First-principles data

Task: estimate the transition-state theory on HSE06-D3(BJ)//r2SCAN+rVV10 result for the reaction [C5H9O2]* + MoO2Cl2 → Cl* + [C5H9O2]MoO2Cl at a full inhibitor layer of pivalic acid (bound by tBuCOOH + OH* → C5H9O2* + H2O; 2.8 per nm²), less one molecule per cell, on non-crystalline SiO2 with 4.1 surface OH groups per square nanometer (in-plane cell area 1.45 nm², pressure of the gas 10 Pa) (remark: not checked against measurements; one patch of a glass that a learned potential made; the slab has a lower form; with estimated vibrations).
Answer: log10 of the first-order rate constant for reaction of the adsorbed species, in s⁻¹, at 400 °C -0.9

Q: What does transition-state theory on rev-vdW-DF2//r2SCAN+rVV10 give for the reaction [C5HF6O2]* + HfCl4 → Cl* + [C5HF6O2]HfCl3* at a full inhibitor layer of hexafluoroacetylacetone (enol) (bound by Hhfac → C5HO2F6* + ½ H2; 2.5 per nm²) on clean ruthenium (0001) surface (in-plane cell area 1.57 nm², pressure of the gas 10 Pa) (remark: not checked against measurements; from a constrained structure, not a true saddle; the top may be a constrained point on the way into the layer; with estimated vibrations)?
A: The log10 of the first-order rate constant for reaction of the adsorbed species, in s⁻¹, at 250 °C is 3.2.

Q: What does transition-state theory on rev-vdW-DF2//r2SCAN+rVV10 give for the reaction [C6H4N3]* + Ru(tmm)(CO)3 → [C6H4N3]Ru(tmm)(CO)2* + CO (Ru(tmm)(CO)3 = tricarbonyl(trimethylenemethane)ruthenium) at a full inhibitor layer of benzotriazole (bound by benzotriazole + NH2* → C6H4N3* + NH3; 3.4 per nm²) on NH2/NH-terminated amorphous Si3N4 (4.3 NH2/nm², 4.3 NH/nm²) (in-plane cell area 1.16 nm², pressure of the gas 10 Pa) (remark: not checked against measurements; from a constrained structure, not a true saddle; its edge-sharing tetrahedra may be unusually reactive; one patch of a glass that a learned potential made; the slab has a lower form; with estimated vibrations)?
A: The log10 of the first-order rate constant for reaction of the adsorbed species, in s⁻¹, at 250 °C is -26.1.

Q: What does transition-state theory on optB88-vdW//r2SCAN+rVV10 give for the reaction Ru(EtCp)2 → Ru(EtCp)* + EtCp* (Ru(EtCp)2 = bis(ethylcyclopentadienyl)ruthenium) on clean molybdenum (110) surface (in-plane cell area 1.12 nm², pressure of the gas 10 Pa) (remark: r2SCAN+rVV10 missed its lab check on sticking probabilities; a higher saddle may lie on the way; crowded by its periodic images; the adsorbed molecule has a nearly broken bond; with estimated vibrations)?
A: The log10 of the first-order rate constant for reaction of the adsorbed species, in s⁻¹, at 250 °C is 7.6.

Q: What does transition-state theory on ωB97M-V//r2SCAN+rVV10 give for the reaction HfCl4 → HfCl3* + Cl* at a full inhibitor layer of butanethiol (bound by BuSH + OH* → C4H9S* + H2O; 3.3 per nm²) on amorphous HfO2 with 6.7 OH per nm² (1.19 nm² cell, gas at 10 Pa) (remark: not checked against measurements; an unconfirmed saddle; one patch of a glass that a learned potential made; with estimated vibrations)?
A: The log10 of the first-order rate constant for reaction of the adsorbed species, in s⁻¹, at 250 °C is 5.8.

Task: estimate the transition-state theory on HSE06-D3(BJ)//r2SCAN+rVV10 result for the reaction MoCl5 → MoCl4* + Cl* at a full inhibitor layer of pyrrole (bound by pyrrole + OH* → C4H4N* + H2O; 2.7 per nm²) on non-crystalline Al2O3 with 7.2 surface OH groups per square nanometer (in-plane cell area 1.11 nm², pressure of the gas 10 Pa) (remark: not checked against measurements; its electronic state is in doubt; one patch of a glass that a learned potential made; the slab has a lower form; with estimated vibrations).
Answer: log10 of the first-order rate constant for reaction of the adsorbed species, in s⁻¹, at 400 °C 3.2

Q: What does transition-state theory on optB88-vdW//r2SCAN+rVV10 give for the reaction [C2H5O]* + Hf(NEtMe)4 → NEtMe* + [C2H5O]Hf(NEtMe)3 (Hf(NEtMe)4 = tetrakis(ethylmethylamido)hafnium) at a full inhibitor layer of ethanol (bound by EtOH → C2H5O* + ½ H2; 6.7 per nm²), less one molecule per cell, on clean tungsten (110) surface (in-plane cell area 1.48 nm², pressure of the gas 10 Pa) (remark: not checked against measurements; an inhibitor lifts off the surface, over an unknown barrier; from a constrained structure, not a true saddle; the reference layer relaxed to a lower form; with estimated vibrations)?
A: The log10 of the first-order rate constant for reaction of the adsorbed species, in s⁻¹, at 250 °C is -22.1.

Q: What does transition-state theory on rev-vdW-DF2//r2SCAN+rVV10 give for the reaction [C4H9S]* + SiH3(NiPr2) → NiPr2* + [C4H9S]SiH3 (SiH3(NiPr2) = (diisopropylamino)silane) at a full inhibitor layer of butanethiol (bound by BuSH → C4H9S* + ½ H2; 6.1 per nm²) on clean copper (111) surface (in-plane cell area 1.48 nm², pressure of the gas 10 Pa) (remark: not checked against measurements; a surface atom is drawn up, over an unknown barrier; an inhibitor lifts off the surface, over an unknown barrier; from a constrained structure, not a true saddle; with estimated vibrations)?
A: The log10 of the first-order rate constant for reaction of the adsorbed species, in s⁻¹, at 250 °C is -20.3.

Task: estimate the transition-state theory on optB88-vdW//r2SCAN+rVV10 result for the reaction C6H11* + H2O → C6H12O + H* at a full inhibitor layer of 3-hexyne (bound by hexyne + H* → C6H11*; 3.0 per nm²) on hydroxylated monoclinic ZrO2 (-111) surface with a bridging OH density of 4.5 nm⁻² (in-plane cell area 1.33 nm², pressure of the gas 10 Pa) (remark: r2SCAN+rVV10 missed its lab check on layers' densities and losses; a higher saddle may lie on the way; with estimated vibrations).
Answer: log10 of the first-order rate constant for reaction of the adsorbed species, in s⁻¹, at 250 °C -12.3